Computed values

Within r2SCAN+SOC, Ta2VCN2 in Pm is found to have a mean density of states in a window of roughly ±0.2 eV centred on EF of 0.270 states/eV per atom. VSn2S3Se3 in R3 was studied in OFR2, where its mean density of states in a window of roughly ±0.2 eV centred on EF equals 0.289 states/eV per atom. Within v2-sregTM, YGe3 in Cmcm (+2% axial strain in the [010] direction) is found to have a mean density of states in a window of roughly ±0.2 eV centred on EF of 0.298 states/eV per atom. Within r²SCAN, NiAs-type ScTe is found to have a mean density of states in a window of roughly ±0.2 eV centred on EF of 0.719 states/eV per atom, a mean Fermi velocity ⟨vF⟩ of 3.591 10⁵ m/s, a Hill shear modulus of 35.07 GPa, an E_VRH of 89.37 GPa, a C11 of 93.48 GPa and a C12 of 34.26 GPa.